Relaxed structures from a DFT study of NiCp2 adsorbed on bare monoclinic ZrO2(-111)

They can include metastable forms and reference structures, such as a clean host or a free molecule. Learned potentials proposed many of the starting structures, and made any amorphous part.

A slab (C10H10NiO72Zr36, net moment 2 μB), relaxed in r2SCAN+rVV10 with the first 36 atoms held:
129
Lattice="11.9703 0 0 -4.9808 11.1149 0 0 0 30" pbc="T T F"
O 8.003 3.232 5
O 2.352 6.937 5
O -3.298 10.642 5
O 10.682 0.442 5.446
O 5.032 4.147 5.446
O -0.619 7.852 5.446
O 4.436 0.532 5.537
O -1.214 4.237 5.537
O 5.106 7.942 5.537
O 8.232 0.659 5.926
Zr 9.528 2.347 5.899
O 2.582 4.364 5.926
Zr 3.877 6.052 5.899
O -3.069 8.069 5.926
Zr -1.773 9.757 5.899
O 1.8 2.027 6.142
O 8.12 5.732 6.142
O 2.47 9.437 6.142
Zr 3.832 2.599 6.155
Zr -1.819 6.304 6.155
Zr 4.501 10.009 6.155
Zr 6.307 0.128 6.431
Zr 0.589 0.353 6.428
Zr 0.657 3.833 6.431
Zr 6.909 4.058 6.428
Zr 6.976 7.538 6.431
Zr 1.258 7.763 6.428
O 5.876 2.143 6.948
O 0.226 5.848 6.948
O 6.546 9.553 6.948
O -0.562 2.257 7.149
O 5.758 5.962 7.149
O 0.108 9.667 7.149
O 8.593 3.098 7.498
O 2.943 6.803 7.498
O -2.708 10.508 7.498
O 3.778 2.957 8.139
O -1.873 6.673 8.138
O 4.446 10.376 8.133
O 6.693 0.218 8.509
O 1.046 3.922 8.508
O 7.364 7.623 8.511
O 0.241 0.304 8.739
O 6.564 4.01 8.738
O 0.911 7.713 8.737
Zr -0.112 5.775 9.048
Zr 5.543 2.066 9.05
Zr 6.213 9.481 9.057
O 4.249 0.474 9.203
O -1.406 4.181 9.174
O 4.921 7.879 9.195
Zr -0.278 2.293 9.286
Zr 6.045 5.997 9.287
Zr 0.395 9.703 9.286
Zr 8.62 3.615 9.515
Zr 2.969 7.315 9.515
Zr -2.687 11.009 9.523
O 9.748 1.729 9.625
O 4.09 5.426 9.6
O -1.552 9.132 9.612
Zr 8.453 0.126 9.757
Zr 2.801 3.837 9.751
Zr -2.854 7.545 9.763
O 1.784 1.89 10.068
O 8.104 5.603 10.075
O 2.45 9.303 10.069
O 7.3 1.983 10.299
O 1.646 5.684 10.297
O -3.995 9.389 10.294
O 4.569 2.942 10.672
O -1.092 6.637 10.674
O 5.197 10.329 10.651
O -0.224 2.893 11.286
O 6.064 6.494 11.308
O 0.438 10.236 11.303
O 8.911 3.656 11.657
O 3.262 7.344 11.651
O -2.376 11.049 11.674
O 8.127 0.062 11.87
O 2.474 3.762 11.855
O -3.188 7.483 11.87
Zr 1.442 1.849 12.334
O 0.185 0.208 12.417
Zr 7.693 2.078 12.377
Zr 7.757 5.558 12.377
Zr 2.039 5.773 12.375
Zr 2.115 9.254 12.371
Zr -3.617 9.492 12.412
O 0.899 7.584 12.635
Zr 5.183 10.715 12.648
Zr 4.515 3.305 12.653
O 6.548 3.882 12.672
Zr -1.131 7.022 12.65
O 6.412 8.958 12.798
O 5.769 1.548 12.904
Zr -1.179 3.571 12.892
O 0.128 5.254 12.943
Zr 5.134 7.271 12.895
Zr -0.498 10.966 12.898
O 9.556 1.691 13.285
O 3.903 5.371 13.282
O -1.695 9.059 13.262
O 3.309 1.757 13.365
O -2.337 5.47 13.366
O 3.973 9.149 13.36
O 0.326 2.623 13.791
O 6.66 6.387 13.807
O 1.022 10.075 13.807
H -3.042 10.906 15.004
H 11.509 0.938 15.143
C -3.968 10.382 15.207
C 6.722 11.006 15.335
H -3.31 8.279 15.615
C 7.869 9.013 15.589
C 5.807 10.017 15.788
C 6.515 8.79 15.944
H 4.757 10.169 15.99
H 6.103 7.844 16.26
Ni 7.35 10.274 17.282
H 1.076 1.778 18.248
H -2.038 10.961 18.373
C 0.921 0.769 18.597
C -3.074 10.862 18.659
C 11.658 0.216 19.038
H 10.713 0.735 19.086
C -3.697 9.678 19.14
H -3.218 8.721 19.282
C 6.901 9.968 19.374
H 6.155 9.271 19.724

A slab (C10H10NiO72Zr36, net moment 2 μB), relaxed in r2SCAN+rVV10 with the first 36 atoms held:
129
Lattice="11.9703 0 0 -4.9808 11.1149 0 0 0 30" pbc="T T F"
O 8.003 3.232 5
O 2.352 6.937 5
O -3.298 10.642 5
O 10.682 0.442 5.446
O 5.032 4.147 5.446
O -0.619 7.852 5.446
O 4.436 0.532 5.537
O -1.214 4.237 5.537
O 5.106 7.942 5.537
O 8.232 0.659 5.926
Zr 9.528 2.347 5.899
O 2.582 4.364 5.926
Zr 3.877 6.052 5.899
O -3.069 8.069 5.926
Zr -1.773 9.757 5.899
O 1.8 2.027 6.142
O 8.12 5.732 6.142
O 2.47 9.437 6.142
Zr 3.832 2.599 6.155
Zr -1.819 6.304 6.155
Zr 4.501 10.009 6.155
Zr 6.307 0.128 6.431
Zr 0.589 0.353 6.428
Zr 0.657 3.833 6.431
Zr 6.909 4.058 6.428
Zr 6.976 7.538 6.431
Zr 1.258 7.763 6.428
O 5.876 2.143 6.948
O 0.226 5.848 6.948
O 6.546 9.553 6.948
O -0.562 2.257 7.149
O 5.758 5.962 7.149
O 0.108 9.667 7.149
O 8.593 3.098 7.498
O 2.943 6.803 7.498
O -2.708 10.508 7.498
O 3.778 2.957 8.139
O -1.873 6.673 8.138
O 4.445 10.376 8.133
O 6.692 0.217 8.509
O 1.045 3.922 8.509
O 7.364 7.623 8.511
O 0.24 0.304 8.739
O 6.564 4.01 8.738
O 0.911 7.713 8.737
Zr 5.542 2.066 9.05
Zr -0.112 5.775 9.048
Zr 6.212 9.48 9.057
O 4.248 0.473 9.203
O -1.406 4.181 9.174
O 4.92 7.879 9.194
Zr -0.279 2.293 9.286
Zr 6.044 5.997 9.286
Zr 0.394 9.703 9.286
Zr 8.619 3.615 9.515
Zr 2.969 7.315 9.515
Zr -2.687 11.009 9.523
O 9.747 1.728 9.626
O 4.089 5.426 9.601
O -1.552 9.132 9.612
Zr 8.453 0.126 9.756
Zr 2.801 3.836 9.752
Zr -2.855 7.545 9.763
O 1.783 1.89 10.068
O 8.103 5.603 10.075
O 2.449 9.303 10.069
O 7.299 1.982 10.298
O 1.645 5.684 10.297
O -3.996 9.388 10.294
O 4.568 2.941 10.672
O -1.092 6.636 10.674
O 5.194 10.326 10.652
O -0.223 2.895 11.286
O 6.064 6.495 11.307
O 0.437 10.236 11.304
O 8.91 3.656 11.657
O 3.261 7.345 11.651
O -2.377 11.049 11.675
O 8.125 0.062 11.87
O 2.473 3.761 11.855
O -3.189 7.484 11.87
Zr 1.439 1.849 12.335
O 0.182 0.208 12.406
Zr 7.691 2.078 12.376
Zr 7.757 5.557 12.375
Zr 2.039 5.772 12.375
Zr 2.115 9.254 12.371
Zr -3.618 9.492 12.411
Zr -1.131 7.021 12.649
O 0.899 7.584 12.636
Zr 5.182 10.716 12.648
Zr 4.513 3.304 12.652
O 6.547 3.882 12.67
O 6.412 8.958 12.801
O 5.768 1.548 12.905
Zr -1.18 3.571 12.892
O 0.128 5.254 12.945
Zr 5.133 7.271 12.894
Zr -0.5 10.965 12.9
O 9.553 1.691 13.283
O 3.902 5.371 13.281
O -1.695 9.06 13.262
O 3.307 1.756 13.366
O -2.337 5.47 13.364
O 3.972 9.149 13.362
O 0.321 2.618 13.792
O 6.659 6.387 13.807
O 1.022 10.074 13.808
H 1.837 0.008 14.979
H 11.313 0.902 15.194
C -4.005 10.501 15.195
C 6.631 10.989 15.355
H -3.129 8.475 15.562
C -3.994 9.121 15.555
C 5.83 9.906 15.814
C 6.659 8.756 15.934
H 4.773 9.949 16.032
H 6.349 7.767 16.233
Ni -4.606 10.291 17.281
H 1.8 1.514 18.168
C 1.308 0.635 18.555
H -2.036 10.23 18.588
H 11.171 1.318 18.82
C -3.068 10.481 18.775
C -0.066 0.53 18.899
C -4.069 9.595 19.256
C 6.678 10.313 19.331
H 8.04 8.553 19.499
H 5.725 9.914 19.643

A slab (C10H10NiO72Zr36, net moment 2 μB), relaxed in r2SCAN+rVV10 with the first 36 atoms held:
129
Lattice="11.9703 0 0 -4.9808 11.1149 0 0 0 30" pbc="T T F"
O 8.003 3.232 5
O 2.352 6.937 5
O -3.298 10.642 5
O 10.682 0.442 5.446
O 5.032 4.147 5.446
O -0.619 7.852 5.446
O 4.436 0.532 5.537
O -1.214 4.237 5.537
O 5.106 7.942 5.537
O 8.232 0.659 5.926
Zr 9.528 2.347 5.899
O 2.582 4.364 5.926
Zr 3.877 6.052 5.899
O -3.069 8.069 5.926
Zr -1.773 9.757 5.899
O 1.8 2.027 6.142
O 8.12 5.732 6.142
O 2.47 9.437 6.142
Zr 3.832 2.599 6.155
Zr -1.819 6.304 6.155
Zr 4.501 10.009 6.155
Zr 6.307 0.128 6.431
Zr 0.589 0.353 6.428
Zr 0.657 3.833 6.431
Zr 6.909 4.058 6.428
Zr 6.976 7.538 6.431
Zr 1.258 7.763 6.428
O 5.876 2.143 6.948
O 0.226 5.848 6.948
O 6.546 9.553 6.948
O -0.562 2.257 7.149
O 5.758 5.962 7.149
O 0.108 9.667 7.149
O 8.593 3.098 7.498
O 2.943 6.803 7.498
O -2.708 10.508 7.498
O 3.775 2.951 8.138
O -1.877 6.664 8.138
O 4.444 10.365 8.135
O 6.69 0.217 8.51
O 1.044 3.919 8.509
O 7.365 7.625 8.513
O 0.241 0.301 8.739
O 6.562 4.007 8.736
O 0.909 7.714 8.738
Zr 5.541 2.067 9.049
Zr -0.11 5.774 9.043
Zr 6.217 9.477 9.051
O 4.248 0.471 9.213
O -1.399 4.176 9.197
O 4.925 7.879 9.208
Zr -0.279 2.29 9.287
Zr 6.044 5.993 9.29
Zr 0.39 9.704 9.299
Zr 8.619 3.611 9.519
Zr 2.967 7.316 9.515
Zr -2.686 11.009 9.523
O 9.742 1.722 9.61
O 4.087 5.426 9.596
O -1.561 9.132 9.61
Zr 8.446 0.126 9.75
Zr 2.8 3.835 9.751
Zr -2.858 7.539 9.767
O 1.78 1.887 10.069
O 8.1 5.596 10.073
O 2.448 9.302 10.068
O 7.297 1.982 10.297
O 1.646 5.688 10.293
O -4.001 9.391 10.309
O 5.217 10.345 10.649
O 4.572 2.949 10.665
O -1.092 6.639 10.661
O -0.244 2.817 11.307
O 6.057 6.471 11.316
O 0.429 10.223 11.32
O 8.908 3.644 11.661
O 3.261 7.347 11.653
O -2.405 11.065 11.685
O 2.466 3.758 11.847
O 8.118 0.053 11.855
O -3.21 7.454 11.868
Zr 1.443 1.838 12.352
Zr 7.687 2.067 12.378
Zr 7.758 5.548 12.391
Zr 2.04 5.768 12.373
Zr 2.103 9.252 12.38
Zr -3.599 9.477 12.417
O 0.195 0.173 12.595
Zr 4.517 3.307 12.645
Zr -1.129 6.996 12.634
Zr 5.174 10.707 12.625
O 6.552 3.874 12.689
O 0.908 7.567 12.668
O 6.41 8.942 12.833
O 5.766 1.538 12.903
Zr -1.18 3.544 12.91
O 0.126 5.224 12.901
Zr 5.13 7.26 12.897
Zr -0.518 10.955 12.935
O -1.638 9.02 13.116
O 9.551 1.664 13.282
O 3.901 5.366 13.282
O 3.316 1.784 13.354
O -2.336 5.45 13.378
O 3.978 9.16 13.373
O 0.338 2.628 13.812
O 6.663 6.394 13.821
O 1.026 10.075 13.823
H 1.232 0.57 15.029
H 7.222 9.165 15.197
C -3.193 10.787 15.272
C -3.726 9.465 15.375
C -1.83 10.735 15.688
H 3.808 0.474 15.787
C -2.693 8.611 15.866
H -2.793 7.549 16.033
C -1.529 9.393 16.057
H -0.564 9.038 16.384
Ni -3.094 10.12 17.353
H -0.133 0.882 18.172
C 0.565 0.168 18.582
H 6.381 9.383 18.601
C 7.304 9.901 18.808
H 2.408 1.391 18.887
C 1.909 0.437 18.959
C -3.478 9.318 19.325
C -2.492 10.337 19.418
H -3.342 8.278 19.578
H -1.476 10.208 19.757

A slab (C10H10NiO72Zr36, net moment 2 μB), relaxed in r2SCAN+rVV10 with the first 36 atoms held:
129
Lattice="11.9703 0 0 -4.9808 11.1149 0 0 0 30" pbc="T T F"
O 8.003 3.232 5
O 2.352 6.937 5
O -3.298 10.642 5
O 10.682 0.442 5.446
O 5.032 4.147 5.446
O -0.619 7.852 5.446
O 4.436 0.532 5.537
O -1.214 4.237 5.537
O 5.106 7.942 5.537
O 8.232 0.659 5.926
Zr 9.528 2.347 5.899
O 2.582 4.364 5.926
Zr 3.877 6.052 5.899
O -3.069 8.069 5.926
Zr -1.773 9.757 5.899
O 1.8 2.027 6.142
O 8.12 5.732 6.142
O 2.47 9.437 6.142
Zr 3.832 2.599 6.155
Zr -1.819 6.304 6.155
Zr 4.501 10.009 6.155
Zr 6.307 0.128 6.431
Zr 0.589 0.353 6.428
Zr 0.657 3.833 6.431
Zr 6.909 4.058 6.428
Zr 6.976 7.538 6.431
Zr 1.258 7.763 6.428
O 5.876 2.143 6.948
O 0.226 5.848 6.948
O 6.546 9.553 6.948
O -0.562 2.257 7.149
O 5.758 5.962 7.149
O 0.108 9.667 7.149
O 8.593 3.098 7.498
O 2.943 6.803 7.498
O -2.708 10.508 7.498
O 3.778 2.957 8.139
O -1.873 6.673 8.138
O 4.445 10.375 8.133
O 6.692 0.217 8.509
O 1.045 3.921 8.509
O 7.364 7.623 8.511
O 0.24 0.304 8.739
O 6.564 4.009 8.738
O 0.911 7.713 8.737
Zr 5.542 2.066 9.05
Zr -0.112 5.775 9.048
Zr 6.212 9.48 9.057
O 4.248 0.473 9.203
O -1.406 4.181 9.174
O 4.921 7.879 9.195
Zr -0.279 2.293 9.286
Zr 6.044 5.997 9.286
Zr 0.394 9.703 9.286
Zr 8.619 3.615 9.515
Zr 2.968 7.315 9.515
Zr -2.687 11.009 9.523
O 9.747 1.728 9.626
O 4.089 5.425 9.6
O -1.552 9.132 9.612
Zr 8.453 0.126 9.756
Zr 2.801 3.836 9.752
Zr -2.855 7.545 9.763
O 1.783 1.89 10.068
O 8.103 5.603 10.075
O 2.449 9.303 10.069
O 7.299 1.982 10.299
O 1.645 5.684 10.297
O -3.996 9.388 10.294
O 4.568 2.942 10.672
O -1.092 6.636 10.674
O 5.194 10.327 10.651
O -0.224 2.894 11.286
O 6.064 6.493 11.308
O 0.437 10.236 11.304
O 8.909 3.656 11.657
O 3.261 7.344 11.651
O -2.377 11.049 11.675
O 8.125 0.062 11.869
O 2.472 3.761 11.855
O -3.189 7.483 11.87
Zr 1.439 1.848 12.335
O 0.182 0.207 12.41
Zr 7.691 2.077 12.376
Zr 7.756 5.557 12.376
Zr 2.038 5.772 12.375
Zr 2.114 9.254 12.371
Zr -3.619 9.492 12.411
Zr -1.132 7.021 12.65
O 0.898 7.584 12.636
Zr 5.181 10.715 12.647
Zr 4.513 3.303 12.652
O 6.547 3.882 12.671
O 6.411 8.957 12.797
O 5.767 1.548 12.904
Zr -1.18 3.57 12.892
O 0.128 5.253 12.945
Zr 5.132 7.271 12.894
Zr -0.5 10.965 12.899
O 9.553 1.69 13.284
O 3.901 5.371 13.281
O -1.696 9.06 13.263
O 3.307 1.756 13.366
O -2.338 5.47 13.365
O 3.972 9.148 13.361
O 0.321 2.617 13.793
O 6.658 6.386 13.807
O 1.022 10.074 13.808
H -3.139 11.093 14.988
H 11.325 0.898 15.197
C -4.008 10.481 15.199
C 6.633 10.982 15.357
H -3.155 8.444 15.562
C -4.012 9.099 15.555
C 5.819 9.906 15.809
C 6.635 8.747 15.928
H 4.762 9.959 16.024
H 6.313 7.761 16.223
Ni 7.352 10.266 17.284
H 1.742 1.503 18.202
C 1.268 0.609 18.577
H -2.045 10.237 18.586
C -3.083 10.465 18.778
C -0.103 0.472 18.922
H 11.117 1.246 18.856
C -4.065 9.552 19.249
C 6.668 10.245 19.336
H 8.065 8.509 19.476
H 5.724 9.822 19.643

The free adsorbate (C10H10Ni, net moment 2 μB), relaxed in r2SCAN+rVV10:
21
C10H10Ni
Ni 0 0 0
C 1 1.402 1.316
C -0.388 1.393 1.616
C -0.737 0.082 2.038
C 0.436 -0.719 1.999
C 1.51 0.097 1.553
H 1.565 2.248 0.955
H -1.063 2.229 1.522
H -1.723 -0.252 2.321
H 0.497 -1.767 2.247
H 2.529 -0.222 1.403
C -0.636 -1.574 -1.349
C 0.647 -1.111 -1.746
C 0.533 0.264 -2.085
C -0.821 0.651 -1.898
C -1.543 -0.485 -1.443
H -0.875 -2.572 -1.017
H 1.554 -1.696 -1.768
H 1.337 0.905 -2.411
H -1.226 1.638 -2.056
H -2.593 -0.511 -1.195
